First-principles data

We ran r²SCAN+rVV10 on PdSb$_{2}$(100) with a Pt(111) overlayer, fit 3 and found that its separation work is 2.32 J/m², its smallest cross-interface atomic separation is 2.52 angstrom and its contact potential is 1.07 eV.
When hexagonal MoTe$_{2}$(0001) with an Ag$_{2}$O$_{3}$(010) overlayer is calculated with r²SCAN+rVV10, the separation work is 0.780 J/m², the smallest cross-interface atomic separation is 1.91 angstrom and the dipole potential step across the interface is 2.00 eV.
When Cmcm ScGe(010) on P63/mmc Ru(0001), fit 3 is calculated with r²SCAN+rVV10, the separation work is 3.29 J/m², the smallest cross-interface atomic separation is 2.47 angstrom and the contact potential is -2.34 eV.
When Cu(111) with a BaNb$_{4}$O$_{6}$(001) overlayer, fit 4 is calculated with r²SCAN+rVV10, the separation work is 1.37 J/m², the smallest cross-interface atomic separation is 2.51 angstrom and the contact potential is -2.06 eV.
We ran r²SCAN+rVV10 on hexagonal MoTe$_{2}$(0001) with a ThO$_{2}$(111) overlayer and found that its separation work is 0.409 J/m², its smallest cross-interface atomic separation is 3.18 angstrom and its dipole potential step across the interface is -0.184 eV.
When SrNb$_{2}$O$_{6}$(010) with an AlGaAs$_{2}$(112) [zincblende (110)] overlayer is calculated with r²SCAN+rVV10, the separation work is 0.710 J/m², the smallest cross-interface atomic separation is 1.82 angstrom and the dipole potential step across the interface is 1.19 eV.
We ran r²SCAN+rVV10 on P-6m2 NbN(10-10) on Fm-3m Au(111), fit 3 and found that its separation work is 1.41 J/m², its smallest cross-interface atomic separation is 2.24 angstrom and its contact potential is 0.165 eV.
When cubic CdSe(110) with a NaBr(110) overlayer, fit 3 is calculated with r²SCAN+rVV10, the separation work is 0.617 J/m², the smallest cross-interface atomic separation is 2.78 angstrom and the dipole potential step across the interface is -0.856 eV.
We ran r²SCAN+rVV10 on VN(001) with a K(110) overlayer and found that its ideal work of separation (W$_{sep}$) is 0.710 J/m², its work of adhesion (capped at twice the metal surface energy) is 0.265 J/m², its equilibrium wetting angle θ$_{eq}$ is 0 deg and its interface distance d$_{int}$ is 2.61 angstrom.
When Im-3m Ta(110) on Pnnm NiSb2(110) is calculated with r²SCAN+rVV10, the separation work is 3.41 J/m², the smallest cross-interface atomic separation is 2.56 angstrom and the contact potential is 0.194 eV.
We ran r²SCAN+rVV10 on GeSe(001) with a Ta$_{3}$S$_{2}$(010) overlayer (remark: this method failed a lab check: work of separation) and found that its separation work is 0.292 J/m².
When Immm Sr2PdO3(001) on P21/c SrNb2O6(010) is calculated with r²SCAN+rVV10, the separation work is 1.14 J/m², the smallest cross-interface atomic separation is 2.11 angstrom and the dipole potential step across the interface is -2.02 eV.
We ran r²SCAN+rVV10 on Sr$_{2}$ZnN$_{2}$(001) with a Cu$_{2}$CdSnTe$_{4}$(001) overlayer and found that its separation work is 0.791 J/m², its smallest cross-interface atomic separation is 1.85 angstrom and its dipole potential step across the interface is 2.46 eV.
When cubic TaN(100) with a MgAg(100) overlayer, fit 2 is calculated with r²SCAN+rVV10, the separation work is 1.54 J/m², the smallest cross-interface atomic separation is 2.46 angstrom and the contact potential is 1.15 eV.
When Pnma Ca2Ge(100) on P42/mnm SnO2(101), fit 2 is calculated with r²SCAN+rVV10, the separation work is 2.48 J/m², the smallest cross-interface atomic separation is 2.22 angstrom and the dipole potential step across the interface is -2.38 eV.
We ran r²SCAN+rVV10 on ZrIr$_{3}$(100) with a Ni$_{3}$Sn$_{4}$(001) overlayer and found that its separation work is 4.50 J/m², its smallest cross-interface atomic separation is 2.62 angstrom and its contact potential is -0.693 eV.
We ran r²SCAN+rVV10 on Sc$_{2}$Se$_{3}$(111) with an Ag(100) overlayer (remark: this method failed a lab check: work of separation) and found that its separation work is 0.818 J/m².
We ran r²SCAN+rVV10 on CdZnTe$_{2}$(100) [zincblende (110)] with an Au(111) overlayer (remark: this method failed a lab check: work of separation) and found that its separation work is 0.924 J/m².
We ran r²SCAN+rVV10 on PtO$_{2}$(100) with a zinc-blende BN(110) overlayer, fit 2 and found that its separation work is 1.68 J/m², its smallest cross-interface atomic separation is 1.44 angstrom and its dipole potential step across the interface is -0.388 eV.
We ran r²SCAN+rVV10 on WSi$_{2}$(001) with a V$_{5}$Si$_{3}$(110) overlayer and found that its separation work is 4.63 J/m², its smallest cross-interface atomic separation is 2.40 angstrom and its contact potential is -0.376 eV.
We ran r²SCAN+rVV10 on Sn$_{2}$S$_{3}$(001) with a BaSiO$_{3}$(001) overlayer and found that its separation work is 0.401 J/m², its smallest cross-interface atomic separation is 2.13 angstrom and its dipole potential step across the interface is -1.49 eV.
When GaGeTe(0001) with an InN(0001)A overlayer is calculated with r²SCAN+rVV10, the separation work is 0.469 J/m² and the smallest cross-interface atomic separation is 1.90 angstrom.
When I4/mmm Hf3Te2(001) on Cmcm ZrSi2(010) is calculated with r²SCAN+rVV10, the separation work is 1.84 J/m², the smallest cross-interface atomic separation is 2.95 angstrom and the contact potential is 0.787 eV.
When BaHfN$_{2}$(001) with a Bi(01$\bar{1}$2) overlayer is calculated with r²SCAN+rVV10 (remark: this method failed a lab check: work of separation), the separation work is 0.533 J/m².